Within HSE06 ΔSCF on r2SCAN+rVV10 geometries, an F atom (bonded to Cl) of intact adsorbed ClF3 on bare, unpassivated (1̄11) surface of the monoclinic polymorph of ZrO₂ (coverage 0.75 per nm²) (remark: its lab check passed, but had no case like this; at best metastable, as a reacted form is lower; less sure, as electrons probably drifted into a level that the hole pulls down) is found to have a binding energy Eb of the fluorine 1s level with respect to the vacuum level of the surface without adsorbates (calibrated to one measured line) of 689.23 eV.